First-principles data

a-SiO2-coated a-InGaZnO4 (model structure 2), In atom (bonded to 1 N at 2.12 Å and 5 O at 2.13 to 2.31 Å; bonded to the added N; 1.8 Å into the amorphous InGaZnO4 from the interface) at N on O's site with added H (charge 0; 0.6 Å into the amorphous InGaZnO4 from the interface) in a stack
functional: DFT-HSE06
remark: one small model of the interface
intrinsic-atomic-orbital (IAO) charge of In (ground state): 1.18 e

amorphous Al2O3 on amorphous In3GaZn2O8, In atom (bonded to 6 O at 2.11 to 2.31 Å; 1.1 Å into the amorphous In3GaZn2O8 from the interface) in a stack
functional: DFT-HSE06
remark: one small model of the interface
intrinsic-atomic-orbital (IAO) charge of In (ground state): 1.23 e

amorphous HfO2 on an amorphous In2O3 substrate, In atom (bonded to 5 O at 2.09 to 2.19 Å; 2.6 Å from the defect's centre; 2.4 Å into the amorphous In2O3 from the interface) at an O vacancy with added 2 H (charge +4; 2.1 Å into the amorphous In2O3 from the interface) in a stack
functional: DFT-HSE06
remark: one small model of the interface; the passivant doesn't stay bonded at the defect
intrinsic-atomic-orbital (IAO) charge of In (ground state): 1.19 e